Simulation summary

crystal & symmetry & case & theory & result \\
\hline
MgHgSe2 & R3m & - & DFT-LDA & energy of formation -0.75 eV/atom \\
MoReS4 & Cm & +2.4% uniaxial strain along [010], other dimensions held & PBE+D3(BJ) & calculated band gap 0.00 eV \\